Relaxed structures from a DFT study of the ligand transfer O* + NbCl5 → O-NbCl4* + Cl*, which hands Cl to a top Ga atom (originally bonded to 3 O) on bare β-Ga2O3(010)

They can include metastable forms and reference structures, such as a clean host or a free molecule. Learned potentials proposed many of the starting structures, and made any amorphous part.

A slab (Cl5Ga48NbO72), relaxed in r2SCAN+rVV10 with the first 40 atoms held:
126
Lattice="11.595 0 0 -2.9132 11.8541 0 0 0 27.5" pbc="T T F"
O 1.456 0.069 6.014
O 7.253 0.069 6.014
O 1.499 3.641 6.036
O 7.296 3.641 6.036
O 4.134 3.983 6
O 9.931 3.983 6
O -1.263 7.878 6
O 4.535 7.878 6
O 1.372 8.219 6.035
O 7.17 8.219 6.035
O 1.416 11.791 6.014
O 7.213 11.791 6.014
Ga 1.415 1.8 6.404
Ga 7.213 1.8 6.404
Ga -0.049 4.481 6.366
Ga 5.748 4.481 6.366
Ga 2.92 7.38 6.366
Ga 8.718 7.38 6.366
Ga 1.456 10.06 6.404
Ga 7.253 10.06 6.404
Ga 4.34 0.983 7.488
Ga 10.137 0.983 7.488
Ga 3.006 4.064 7.471
Ga 8.803 4.064 7.471
Ga -0.135 7.796 7.471
Ga 5.663 7.796 7.471
Ga -1.469 10.877 7.488
Ga 4.329 10.877 7.488
O 0.099 5.854 7.574
O 5.896 5.854 7.574
O 2.772 6.006 7.574
O 8.57 6.006 7.574
O 0.068 2.008 7.723
O 5.866 2.008 7.723
O 2.818 2.07 7.684
O 8.616 2.07 7.684
O 0.053 9.79 7.684
O 5.85 9.79 7.684
O 2.803 9.852 7.722
O 8.6 9.852 7.722
O 10.001 4.068 9.047
O 4.484 7.785 9.048
O 4.304 0.025 9.114
O 10.081 0.009 9.086
O 1.561 3.872 9.124
O 7.368 3.873 9.132
O 4.189 4.06 9.054
O -1.318 7.787 9.057
O 1.307 7.979 9.119
O 7.106 7.987 9.121
O 4.374 11.843 9.121
O -1.421 11.852 9.09
Ga 1.337 1.902 9.244
Ga 7.119 1.895 9.221
Ga 0.023 4.929 9.195
Ga 5.805 4.91 9.188
Ga 2.863 6.945 9.193
Ga 8.656 6.947 9.191
Ga 1.54 9.963 9.245
Ga 7.337 9.955 9.247
Ga 3.005 4.015 10.55
Ga 8.832 4.049 10.524
Ga -0.132 7.842 10.548
Ga 5.661 7.834 10.542
Ga 4.321 1.022 10.65
Ga 10.128 1.003 10.6
Ga -1.445 10.841 10.603
O 0.144 1.85 10.741
O 5.94 1.886 10.743
O 2.771 2.05 10.66
O 8.57 2.07 10.659
O 0.017 5.931 10.711
O 2.81 5.914 10.688
O 5.857 5.926 10.685
O 8.629 5.936 10.706
O 0.102 9.796 10.65
O 5.894 9.809 10.669
O 2.74 9.968 10.722
O 8.52 10.01 10.738
Ga 4.343 10.842 10.667
O 4.404 7.86 12.025
O 1.491 3.856 12.114
O 10.033 3.942 12.069
O 4.263 3.952 12.062
O -1.389 7.959 12.082
O 1.367 7.97 12.11
O 7.147 7.993 12.097
O 4.302 0.015 12.235
O 9.982 0.059 12.204
Ga 7.208 1.891 12.188
O 7.236 3.854 12.178
O -1.327 11.768 12.235
Ga 1.289 1.866 12.341
Ga -0.014 4.947 12.312
Ga 5.753 5.01 12.305
Ga 2.881 6.866 12.304
Ga 8.674 6.935 12.304
Ga 1.659 9.92 12.338
Ga 7.32 9.973 12.331
O 4.375 11.845 12.267
Ga 2.934 4.088 13.387
Ga 8.691 4.157 13.382
Ga -0.033 7.715 13.396
Ga 5.707 7.768 13.375
Ga -1.489 10.345 13.4
Ga 10.128 1.377 13.454
O 2.783 2.241 13.644
O 8.566 2.261 13.643
Ga 4.137 1.063 13.689
O 5.833 9.59 13.693
Ga 4.347 10.649 13.711
O 0.125 1.945 13.801
O 2.853 5.823 13.779
O 8.67 5.886 13.772
O -0.02 5.988 13.789
O 5.795 6.037 13.792
O 0.073 9.547 13.775
O 2.792 9.839 13.766
O 8.476 9.921 13.785
O 5.853 1.916 13.951
Cl 7.713 0.086 15.61
Cl 4.26 0.256 15.744
Nb 6.174 2.166 15.789
Cl 4.475 3.717 15.96
Cl 7.807 3.75 16.072
Cl 6.091 1.566 18.02

A slab (Cl5Ga48NbO72), relaxed in r2SCAN+rVV10 with the first 40 atoms held:
126
Lattice="11.595 0 0 -2.9132 11.8541 0 0 0 27.5" pbc="T T F"
O 1.456 0.069 6.014
O 7.253 0.069 6.014
O 1.499 3.641 6.036
O 7.296 3.641 6.036
O 4.134 3.983 6
O 9.931 3.983 6
O -1.263 7.878 6
O 4.535 7.878 6
O 1.372 8.219 6.035
O 7.17 8.219 6.035
O 1.416 11.791 6.014
O 7.213 11.791 6.014
Ga 1.415 1.8 6.404
Ga 7.213 1.8 6.404
Ga -0.049 4.481 6.366
Ga 5.748 4.481 6.366
Ga 2.92 7.38 6.366
Ga 8.718 7.38 6.366
Ga 1.456 10.06 6.404
Ga 7.253 10.06 6.404
Ga 4.34 0.983 7.488
Ga 10.137 0.983 7.488
Ga 3.006 4.064 7.471
Ga 8.803 4.064 7.471
Ga -0.135 7.796 7.471
Ga 5.663 7.796 7.471
Ga -1.469 10.877 7.488
Ga 4.329 10.877 7.488
O 0.099 5.854 7.574
O 5.896 5.854 7.574
O 2.772 6.006 7.574
O 8.57 6.006 7.574
O 0.068 2.008 7.723
O 5.866 2.008 7.723
O 2.818 2.07 7.684
O 8.616 2.07 7.684
O 0.053 9.79 7.684
O 5.85 9.79 7.684
O 2.803 9.852 7.722
O 8.6 9.852 7.722
O 4.196 4.077 9.042
O -1.314 7.781 9.049
O 4.488 7.782 9.034
O 4.289 0.024 9.111
O 10.084 0.056 9.134
O 1.573 3.875 9.105
O 9.979 4.047 9.076
O 1.304 7.971 9.088
O 7.125 8.001 9.134
O -1.427 11.839 9.108
O 4.372 11.847 9.124
Ga 1.32 1.894 9.24
Ga 7.122 1.894 9.201
O 7.365 3.861 9.158
Ga 0.015 4.896 9.184
Ga 5.813 4.912 9.191
Ga 2.863 6.947 9.183
Ga 8.664 6.938 9.191
Ga 1.539 9.965 9.226
Ga 7.351 9.997 9.249
Ga 3.014 4.048 10.531
Ga -0.101 7.806 10.522
Ga 5.67 7.843 10.509
Ga 8.827 4.022 10.583
O 0.139 9.803 10.642
Ga -1.419 10.826 10.642
Ga 4.26 0.985 10.667
Ga 10.125 1.048 10.697
O 0.128 1.927 10.723
O 5.859 1.908 10.667
O 2.76 2.078 10.662
O 8.518 2.061 10.729
O -0.018 5.876 10.705
O 2.833 5.943 10.686
O 5.926 5.938 10.685
O 8.614 5.919 10.707
O 5.905 9.813 10.652
O 2.748 9.959 10.685
O 8.542 10.012 10.75
Ga 4.348 10.832 10.665
O 4.302 4.007 12.012
O 1.333 7.913 12.014
O 4.478 7.853 12
O -1.372 7.955 11.99
Ga 7.006 1.857 12.109
O 1.526 3.908 12.105
O 9.957 0.039 12.227
O 9.95 3.957 12.203
Ga 8.699 6.997 12.235
O 7.208 8.094 12.155
O -1.231 11.851 12.185
O 4.364 0.031 12.283
Ga 1.352 1.944 12.284
O 7.282 3.788 12.302
Ga -0.032 4.912 12.321
Ga 5.795 5.02 12.303
Ga 2.904 6.941 12.296
Ga 1.603 9.884 12.269
Ga 7.333 10.012 12.283
O 4.378 11.83 12.283
Ga -0.069 7.688 13.33
Ga 2.988 4.181 13.359
Ga 5.744 7.793 13.382
Ga 8.678 4.397 13.499
O 2.927 2.373 13.637
O 2.85 9.558 13.562
Ga 4.225 1.134 13.745
O 0.196 1.916 13.701
O 0.084 9.49 13.655
O 5.868 9.628 13.73
Ga 4.284 10.571 13.697
Ga -1.202 10.749 13.68
Ga 10.801 0.474 13.831
O 2.911 5.901 13.774
O -0.025 5.976 13.778
O 5.859 6.055 13.777
O 8.676 6.13 13.797
O 6.027 1.783 13.861
O 8.589 10.541 13.857
O 8.173 3.271 14.894
Cl 2.976 0.016 15.338
Cl 9.379 0.591 15.506
Nb 6.973 2.148 15.584
Cl 3.548 11.515 15.765
Cl 5.118 3.438 16.075
Cl 7.476 2.043 17.83

A slab (Cl5Ga48NbO72), relaxed in r2SCAN+rVV10 with the first 40 atoms held:
126
Lattice="11.595 0 0 -2.9132 11.8541 0 0 0 27.5" pbc="T T F"
O 1.456 0.069 6.014
O 7.253 0.069 6.014
O 1.499 3.641 6.036
O 7.296 3.641 6.036
O 4.134 3.983 6
O 9.931 3.983 6
O -1.263 7.878 6
O 4.535 7.878 6
O 1.372 8.219 6.035
O 7.17 8.219 6.035
O 1.416 11.791 6.014
O 7.213 11.791 6.014
Ga 1.415 1.8 6.404
Ga 7.213 1.8 6.404
Ga -0.049 4.481 6.366
Ga 5.748 4.481 6.366
Ga 2.92 7.38 6.366
Ga 8.718 7.38 6.366
Ga 1.456 10.06 6.404
Ga 7.253 10.06 6.404
Ga 4.34 0.983 7.488
Ga 10.137 0.983 7.488
Ga 3.006 4.064 7.471
Ga 8.803 4.064 7.471
Ga -0.135 7.796 7.471
Ga 5.663 7.796 7.471
Ga -1.469 10.877 7.488
Ga 4.329 10.877 7.488
O 0.099 5.854 7.574
O 5.896 5.854 7.574
O 2.772 6.006 7.574
O 8.57 6.006 7.574
O 0.068 2.008 7.723
O 5.866 2.008 7.723
O 2.818 2.07 7.684
O 8.616 2.07 7.684
O 0.053 9.79 7.684
O 5.85 9.79 7.684
O 2.803 9.852 7.722
O 8.6 9.852 7.722
O 4.173 4.069 9.047
O 4.287 0.007 9.096
O 1.55 3.889 9.117
O 7.373 3.886 9.095
O 9.98 4.112 9.053
O -1.301 7.801 9.08
O 4.494 7.793 9.077
O 1.32 7.988 9.106
O -1.43 11.844 9.073
O 4.386 11.807 9.132
O 7.189 11.852 9.103
Ga 1.342 1.9 9.225
Ga 7.152 1.879 9.238
Ga 5.804 4.899 9.173
Ga 0.003 4.952 9.21
Ga 2.87 6.949 9.182
Ga 8.669 6.958 9.203
O 7.096 7.986 9.172
Ga 1.547 9.965 9.238
Ga 7.325 9.951 9.227
Ga 2.962 4.029 10.528
Ga 8.802 4.066 10.54
Ga -0.069 7.86 10.546
Ga 4.346 1.003 10.623
Ga 10.143 1.045 10.617
O 8.59 2.041 10.613
Ga 5.641 7.779 10.585
Ga -1.474 10.841 10.571
O 0.18 1.846 10.702
O 5.959 1.862 10.709
O 2.756 1.994 10.665
O 5.874 5.879 10.703
O 0.018 5.972 10.729
O 2.851 5.958 10.694
O 0.081 9.793 10.651
O 5.887 9.774 10.742
O 8.509 9.934 10.743
O 2.73 9.967 10.721
Ga 4.328 10.855 10.713
O 8.663 6.03 10.76
O 4.214 3.844 11.973
O 7.427 3.837 11.981
O 1.567 3.898 12.039
O 10.073 3.977 11.997
O 1.354 7.973 12.076
O 10.07 0.092 12.213
Ga 5.81 4.694 12.194
O 4.524 7.791 12.165
Ga 7.222 10.038 12.207
O -1.394 11.653 12.24
O 4.281 0.056 12.267
Ga 1.347 1.844 12.283
Ga 7.217 1.874 12.293
Ga 0.019 4.902 12.306
Ga 2.896 6.915 12.306
O -1.446 8.154 12.305
O 4.416 11.818 12.301
Ga 8.689 6.941 12.398
O 7.134 8.03 12.429
Ga 1.678 9.964 12.365
Ga -1.421 10.08 13.22
Ga 4.408 1.495 13.416
Ga 2.944 4.122 13.36
Ga 8.77 4.098 13.361
Ga 5.709 7.278 13.5
Ga 0.062 7.695 13.467
Ga 10.225 1.322 13.611
O 0.149 2.199 13.596
O 5.963 2.218 13.621
O 2.945 9.637 13.611
O 2.832 2.286 13.741
O 8.67 2.279 13.685
O 5.862 5.541 13.749
O 8.722 5.816 13.8
O 2.936 5.855 13.769
O 0.04 5.962 13.773
O 0.174 9.528 13.849
O 8.454 10.073 13.807
O 6.006 10.085 13.926
Ga 4.206 10.839 13.892
Nb 7.236 9.787 15.352
Cl 10.47 0.336 15.69
Cl 5.571 7.92 15.651
Cl 8.904 8.216 15.833
Cl 4.085 11.851 15.776
Cl 6.854 9.976 17.63

A slab (Cl5Ga48NbO72), relaxed in r2SCAN+rVV10 with the first 40 atoms held:
126
Lattice="11.595 0 0 -2.9132 11.8541 0 0 0 27.5" pbc="T T F"
O 1.456 0.069 6.014
O 7.253 0.069 6.014
O 1.499 3.641 6.036
O 7.296 3.641 6.036
O 4.134 3.983 6
O 9.931 3.983 6
O -1.263 7.878 6
O 4.535 7.878 6
O 1.372 8.219 6.035
O 7.17 8.219 6.035
O 1.416 11.791 6.014
O 7.213 11.791 6.014
Ga 1.415 1.8 6.404
Ga 7.213 1.8 6.404
Ga -0.049 4.481 6.366
Ga 5.748 4.481 6.366
Ga 2.92 7.38 6.366
Ga 8.718 7.38 6.366
Ga 1.456 10.06 6.404
Ga 7.253 10.06 6.404
Ga 4.34 0.983 7.488
Ga 10.137 0.983 7.488
Ga 3.006 4.064 7.471
Ga 8.803 4.064 7.471
Ga -0.135 7.796 7.471
Ga 5.663 7.796 7.471
Ga -1.469 10.877 7.488
Ga 4.329 10.877 7.488
O 0.099 5.854 7.574
O 5.896 5.854 7.574
O 2.772 6.006 7.574
O 8.57 6.006 7.574
O 0.068 2.008 7.723
O 5.866 2.008 7.723
O 2.818 2.07 7.684
O 8.616 2.07 7.684
O 0.053 9.79 7.684
O 5.85 9.79 7.684
O 2.803 9.852 7.722
O 8.6 9.852 7.722
O 4.199 4.086 9.035
O 9.974 4.072 9.04
O 4.476 7.801 9.041
O 4.292 0.003 9.103
O 10.105 0.015 9.101
O 1.568 3.878 9.085
O 7.343 3.875 9.122
O -1.317 7.795 9.089
O 1.299 7.997 9.148
O 7.105 7.991 9.128
O -1.413 11.821 9.116
Ga 1.334 1.881 9.213
Ga 0.007 4.897 9.162
Ga 5.812 4.937 9.196
Ga 8.652 6.939 9.203
Ga 2.858 6.965 9.173
Ga 1.558 9.956 9.195
O 4.36 11.805 9.164
Ga 7.129 1.866 9.264
Ga 7.336 9.967 9.255
Ga 8.766 3.998 10.516
Ga 3.01 4.052 10.5
Ga 5.643 7.87 10.542
Ga 4.314 1.025 10.625
Ga 10.098 1.04 10.62
O 2.784 2.08 10.603
O 8.547 2.052 10.616
Ga -0.162 7.797 10.605
O 0.121 1.908 10.692
O 0.021 5.902 10.671
O 8.639 5.927 10.721
O 2.784 5.953 10.671
O 5.846 5.973 10.689
O 0.107 9.778 10.703
O 5.905 9.807 10.677
O 2.775 9.947 10.703
O 8.538 9.959 10.743
Ga -1.462 10.827 10.666
O 5.937 1.844 10.763
Ga 4.384 10.867 10.772
O 10 3.839 12.014
O 1.497 3.85 12.013
O 4.236 4.022 12.006
O 4.364 7.927 12.047
O 1.656 0.049 12.135
O 7.222 3.868 12.128
Ga 1.516 9.973 12.063
O 4.264 0.015 12.191
O 9.979 0.065 12.212
Ga 1.373 1.937 12.171
Ga -0.067 4.828 12.179
O -1.314 7.841 12.206
O 1.271 7.961 12.216
O 7.178 8.009 12.158
Ga 5.757 5.02 12.301
Ga 2.857 6.898 12.275
Ga 8.673 6.914 12.329
Ga 6.925 1.923 12.437
Ga 7.445 9.958 12.37
O 4.35 11.802 12.44
Ga 2.909 4.145 13.327
Ga 8.683 4.144 13.346
Ga 5.683 7.783 13.389
Ga -0.061 7.371 13.526
Ga 4.17 1.182 13.645
Ga 10.024 1.296 13.615
O 2.755 2.337 13.614
O 8.549 2.339 13.708
O 2.788 5.86 13.746
O 5.89 9.587 13.685
O 8.688 10.065 13.744
O 0.226 1.483 13.772
O -0.033 5.618 13.765
O 8.658 5.854 13.788
O 5.746 6.049 13.781
O 2 9.792 13.846
Ga -1.984 11.552 13.796
O 5.762 1.899 13.865
Ga 4.898 11.052 14.034
Cl -0.083 11.709 15.156
Cl 9.401 0.117 15.461
Cl 0.028 8.302 15.516
O 3.714 10.924 15.457
Nb 2.409 9.688 15.603
Cl 3.714 7.829 15.827
Cl 1.581 10.245 17.69

A slab (Cl5Ga48NbO72), relaxed in r2SCAN+rVV10 with the first 40 atoms held:
126
Lattice="11.595 0 0 -2.9132 11.8541 0 0 0 27.5" pbc="T T F"
O 1.456 0.069 6.014
O 7.253 0.069 6.014
O 1.499 3.641 6.036
O 7.296 3.641 6.036
O 4.134 3.983 6
O 9.931 3.983 6
O -1.263 7.878 6
O 4.535 7.878 6
O 1.372 8.219 6.035
O 7.17 8.219 6.035
O 1.416 11.791 6.014
O 7.213 11.791 6.014
Ga 1.415 1.8 6.404
Ga 7.213 1.8 6.404
Ga -0.049 4.481 6.366
Ga 5.748 4.481 6.366
Ga 2.92 7.38 6.366
Ga 8.718 7.38 6.366
Ga 1.456 10.06 6.404
Ga 7.253 10.06 6.404
Ga 4.34 0.983 7.488
Ga 10.137 0.983 7.488
Ga 3.006 4.064 7.471
Ga 8.803 4.064 7.471
Ga -0.135 7.796 7.471
Ga 5.663 7.796 7.471
Ga -1.469 10.877 7.488
Ga 4.329 10.877 7.488
O 0.099 5.854 7.574
O 5.896 5.854 7.574
O 2.772 6.006 7.574
O 8.57 6.006 7.574
O 0.068 2.008 7.723
O 5.866 2.008 7.723
O 2.818 2.07 7.684
O 8.616 2.07 7.684
O 0.053 9.79 7.684
O 5.85 9.79 7.684
O 2.803 9.852 7.722
O 8.6 9.852 7.722
O 9.974 4.077 9.042
O -1.308 7.796 9.048
O 10.097 0.01 9.103
O 1.55 3.896 9.106
O 7.353 3.873 9.102
O 4.169 4.095 9.082
O 4.485 7.775 9.099
O 1.323 7.977 9.131
O -1.423 11.849 9.113
O 1.373 11.839 9.05
Ga 1.327 1.903 9.24
Ga 7.141 1.859 9.224
Ga -0.007 4.922 9.184
Ga 5.805 4.917 9.195
Ga 2.863 6.913 9.217
Ga 8.662 6.972 9.178
O 7.086 7.988 9.156
Ga 1.576 9.943 9.24
Ga 7.323 9.96 9.191
O 4.386 11.794 9.165
Ga 4.314 1.03 10.516
Ga 2.938 4.021 10.55
Ga 8.777 4.044 10.514
Ga 10.119 1.027 10.63
O 2.765 2.086 10.606
O 8.571 2.055 10.636
Ga 5.634 7.815 10.616
Ga -0.13 7.85 10.553
O 8.602 9.937 10.636
O 0.12 1.907 10.709
O 5.927 1.891 10.688
O 5.789 5.889 10.745
O 8.55 5.949 10.669
O 0.053 5.951 10.671
O 0.117 9.824 10.666
O 5.922 9.793 10.727
O 2.728 9.994 10.732
Ga -1.406 10.885 10.669
O 2.888 5.935 10.769
Ga 4.335 10.854 10.8
O 10.016 4.022 11.999
O -1.431 7.891 12.028
O 7.289 3.822 12.06
O 1.46 3.913 12.08
O 1.332 8.001 12.116
Ga 7.429 9.976 12.062
O 10.063 0 12.193
O 4.126 0.197 12.154
Ga 7.192 1.88 12.227
O 4.224 3.712 12.195
O 4.504 7.891 12.234
O 7.139 8.029 12.249
O 1.43 0.005 12.275
Ga 5.743 4.818 12.278
Ga -0.062 5.02 12.285
Ga 8.671 6.861 12.288
Ga 1.506 10.023 12.287
Ga 1.125 1.947 12.37
Ga 2.873 6.988 12.355
O 4.478 11.851 12.355
Ga 4.219 1.799 13.124
Ga 8.725 4.078 13.361
Ga -0.131 7.796 13.4
Ga 2.76 4.192 13.451
Ga 5.789 7.453 13.527
O -0.018 9.634 13.609
O 2.722 10.041 13.616
Ga 10.036 1.165 13.672
O 5.905 1.659 13.681
O -0.056 2.077 13.732
O 8.567 2.268 13.672
O 8.573 5.808 13.744
O 8.452 9.974 13.712
O 2.657 2.366 13.819
O 5.745 5.715 13.817
O 2.867 5.907 13.804
O -0.034 6.048 13.765
Ga -1.393 10.792 13.761
Ga 3.427 11.621 13.99
O 6.396 8.558 14.918
Nb 7.82 9.474 15.502
Cl 6.704 11.734 15.482
Cl 9.526 7.911 15.685
Cl -1.606 11.369 15.852
Cl 3.609 11.754 16.134
Cl 7.508 9.653 17.77

A slab (Cl5Ga48NbO72), relaxed in r2SCAN+rVV10 with the first 40 atoms held:
126
Lattice="11.595 0 0 -2.9132 11.8541 0 0 0 27.5" pbc="T T F"
O 1.456 0.069 6.014
O 7.253 0.069 6.014
O 1.499 3.641 6.036
O 7.296 3.641 6.036
O 4.134 3.983 6
O 9.931 3.983 6
O -1.263 7.878 6
O 4.535 7.878 6
O 1.372 8.219 6.035
O 7.17 8.219 6.035
O 1.416 11.791 6.014
O 7.213 11.791 6.014
Ga 1.415 1.8 6.404
Ga 7.213 1.8 6.404
Ga -0.049 4.481 6.366
Ga 5.748 4.481 6.366
Ga 2.92 7.38 6.366
Ga 8.718 7.38 6.366
Ga 1.456 10.06 6.404
Ga 7.253 10.06 6.404
Ga 4.34 0.983 7.488
Ga 10.137 0.983 7.488
Ga 3.006 4.064 7.471
Ga 8.803 4.064 7.471
Ga -0.135 7.796 7.471
Ga 5.663 7.796 7.471
Ga -1.469 10.877 7.488
Ga 4.329 10.877 7.488
O 0.099 5.854 7.574
O 5.896 5.854 7.574
O 2.772 6.006 7.574
O 8.57 6.006 7.574
O 0.068 2.008 7.723
O 5.866 2.008 7.723
O 2.818 2.07 7.684
O 8.616 2.07 7.684
O 0.053 9.79 7.684
O 5.85 9.79 7.684
O 2.803 9.852 7.722
O 8.6 9.852 7.722
O 4.191 4.097 9.046
O 9.98 4.079 9.042
O 4.458 7.785 9.039
O 10.092 0.027 9.12
O 1.558 3.875 9.113
O 7.371 3.891 9.105
O -1.326 7.802 9.065
O 7.093 7.993 9.115
O -1.406 11.833 9.108
O 1.391 11.839 9.08
O 4.35 11.813 9.14
Ga 1.336 1.891 9.25
Ga 7.161 1.881 9.233
Ga 0.008 4.908 9.172
Ga 5.816 4.928 9.196
Ga 2.853 6.923 9.202
Ga 8.637 6.957 9.186
O 1.302 7.988 9.175
Ga 1.558 9.942 9.193
Ga 7.321 9.975 9.262
Ga 4.367 1.071 10.54
Ga 3.019 4.008 10.536
Ga 8.778 4.054 10.524
Ga 5.634 7.859 10.529
O 2.814 2.063 10.584
Ga -0.195 7.805 10.57
O 5.882 9.786 10.636
Ga 10.106 1.003 10.681
O 0.153 1.82 10.749
O 5.969 1.924 10.706
O 8.56 2.047 10.657
O 0.083 5.933 10.675
O 2.811 5.926 10.721
O 5.847 5.959 10.695
O 8.668 5.985 10.714
O 0.07 9.786 10.675
O 2.724 9.956 10.741
O 8.537 9.982 10.75
Ga 4.36 10.833 10.711
Ga -1.484 10.885 10.666
O 4.287 3.923 12.05
O 10.063 3.925 11.954
O 4.396 7.918 12.047
O 4.353 0.111 12.147
O 1.541 3.787 12.054
O 7.335 3.94 12.068
Ga 1.385 10.037 12.054
Ga 0.015 4.845 12.193
O -1.259 7.863 12.199
O 7.22 8.041 12.167
O -1.25 11.851 12.234
O 10.013 0.016 12.278
Ga 7.155 1.953 12.298
Ga 5.793 4.982 12.305
Ga 2.891 6.894 12.324
Ga 8.709 6.935 12.34
O 4.388 11.819 12.306
Ga 1.243 1.868 12.367
O 1.401 8.056 12.388
Ga 7.504 9.972 12.421
Ga 8.792 4.155 13.335
Ga 4.398 1.494 13.373
Ga 2.92 4.103 13.362
Ga 5.729 7.771 13.368
O 8.654 2.35 13.625
Ga -0.038 7.43 13.559
Ga 10.088 1.224 13.713
O 2.828 2.285 13.727
O 5.847 9.575 13.719
O 0.467 10.056 13.735
O 5.995 2.036 13.755
O 0.141 5.681 13.751
O 2.955 5.815 13.768
O 8.795 5.867 13.791
O 5.855 6.043 13.764
O 8.747 9.939 13.785
Ga -1.372 10.882 13.799
O 0.153 1.782 13.851
Ga 4.715 10.979 13.898
O 2.96 10.845 14.636
Nb 1.548 9.997 15.381
Cl 8.953 0.113 15.458
Cl 2.814 8.077 15.496
Cl -0.405 8.183 15.662
Cl -0.474 11.743 15.689
Cl 1.725 10.55 17.602

A slab (Cl5Ga48NbO72), relaxed in r2SCAN+rVV10 with the first 40 atoms held:
126
Lattice="11.595 0 0 -2.9132 11.8541 0 0 0 27.5" pbc="T T F"
O 1.456 0.069 6.014
O 7.253 0.069 6.014
O 1.499 3.641 6.036
O 7.296 3.641 6.036
O 4.134 3.983 6
O 9.931 3.983 6
O -1.263 7.878 6
O 4.535 7.878 6
O 1.372 8.219 6.035
O 7.17 8.219 6.035
O 1.416 11.791 6.014
O 7.213 11.791 6.014
Ga 1.415 1.8 6.404
Ga 7.213 1.8 6.404
Ga -0.049 4.481 6.366
Ga 5.748 4.481 6.366
Ga 2.92 7.38 6.366
Ga 8.718 7.38 6.366
Ga 1.456 10.06 6.404
Ga 7.253 10.06 6.404
Ga 4.34 0.983 7.488
Ga 10.137 0.983 7.488
Ga 3.006 4.064 7.471
Ga 8.803 4.064 7.471
Ga -0.135 7.796 7.471
Ga 5.663 7.796 7.471
Ga -1.469 10.877 7.488
Ga 4.329 10.877 7.488
O 0.099 5.854 7.574
O 5.896 5.854 7.574
O 2.772 6.006 7.574
O 8.57 6.006 7.574
O 0.068 2.008 7.723
O 5.866 2.008 7.723
O 2.818 2.07 7.684
O 8.616 2.07 7.684
O 0.053 9.79 7.684
O 5.85 9.79 7.684
O 2.803 9.852 7.722
O 8.6 9.852 7.722
O 4.191 4.097 9.046
O 9.98 4.08 9.042
O 4.458 7.786 9.039
O 10.092 0.026 9.119
O 1.558 3.875 9.113
O 7.37 3.891 9.105
O -1.327 7.801 9.065
O 7.092 7.993 9.115
O -1.407 11.833 9.108
O 1.391 11.839 9.08
O 4.35 11.813 9.14
Ga 1.336 1.891 9.25
Ga 7.161 1.881 9.234
Ga 0.008 4.908 9.173
Ga 5.815 4.928 9.196
Ga 2.853 6.924 9.201
Ga 8.637 6.957 9.187
O 1.301 7.988 9.174
Ga 1.558 9.942 9.192
Ga 7.322 9.975 9.261
Ga 4.366 1.071 10.541
Ga 3.018 4.007 10.535
Ga 8.778 4.052 10.523
Ga 5.633 7.859 10.529
O 2.814 2.062 10.584
Ga -0.196 7.804 10.57
O 5.883 9.787 10.637
Ga 10.106 1.004 10.68
O 0.153 1.82 10.749
O 5.969 1.922 10.707
O 8.56 2.048 10.656
O 0.081 5.933 10.677
O 2.81 5.926 10.72
O 5.846 5.96 10.694
O 8.667 5.984 10.715
O 0.068 9.785 10.675
O 2.724 9.955 10.74
O 8.537 9.982 10.749
Ga 4.36 10.834 10.712
Ga -1.485 10.886 10.666
O 4.285 3.924 12.048
O 10.06 3.924 11.955
O 4.395 7.918 12.047
O 4.349 0.108 12.148
O 1.54 3.788 12.053
O 7.331 3.939 12.069
Ga 1.385 10.034 12.053
Ga 0.012 4.842 12.194
O -1.261 7.863 12.2
O 7.219 8.041 12.167
O -1.254 11.851 12.236
O 10.012 0.017 12.277
Ga 7.148 1.953 12.301
Ga 5.791 4.983 12.305
Ga 2.89 6.892 12.323
Ga 8.707 6.934 12.34
O 4.386 11.819 12.308
Ga 1.238 1.869 12.369
O 1.4 8.055 12.387
Ga 7.502 9.972 12.418
Ga 8.788 4.154 13.335
Ga 4.392 1.486 13.377
Ga 2.919 4.102 13.36
Ga 5.727 7.771 13.368
O 8.647 2.349 13.625
Ga -0.04 7.43 13.558
Ga 10.084 1.225 13.712
O 2.824 2.285 13.726
O 5.844 9.574 13.721
O 0.467 10.051 13.734
O 0.144 1.797 13.848
O 5.988 2.032 13.758
O 0.139 5.681 13.751
O 2.953 5.814 13.767
O 8.793 5.867 13.791
O 5.854 6.043 13.764
O 8.744 9.937 13.784
Ga -1.37 10.873 13.796
Ga 4.712 10.978 13.899
O 2.958 10.841 14.638
Nb 1.547 9.992 15.381
Cl 8.952 0.113 15.458
Cl 2.807 8.071 15.497
Cl -0.411 8.182 15.662
Cl -0.475 11.744 15.684
Cl 1.72 10.546 17.602
